| Compound | Space group | Case | Functional | Remark | Result |
|---|---|---|---|---|---|
| Al4Ga4N7P | Cm | - | hybrid DFT (HSE06) | - | calculated widest gap in the density of states around EF 0.889 eV; calculated ε(lowest unoccupied) − ε(highest occupied) 0.889 eV |
| NbO5V | Pnma | substitutional Zr impurity at the Nb site, 1 in 4 | hybrid DFT (HSE06) | - | calculated widest gap in the density of states around EF 1.746 eV; calculated ε(lowest unoccupied) − ε(highest occupied) 0.000 eV; largest atomic spin magnetic moment 0.250 μ_B |
| Hg2MgTe3 | P3m1 | neutral Mg vacancy (site 1 of 2), 48-atom cell | B3LYP | doubtful: the run may have ended in a false, metastable or unconverged electronic or spin state | calculated widest gap in the density of states around EF 0.378 eV; total spin moment ms of the cell 0.000 μ_B; largest atomic spin magnetic moment 0.050 μ_B |
| AlAs6Ga2In3 | Pmm2 | - | r2SCAN+SOC | - | calculated widest gap in the density of states around EF 0.482 eV; calculated ε(lowest unoccupied) − ε(highest occupied) 0.482 eV |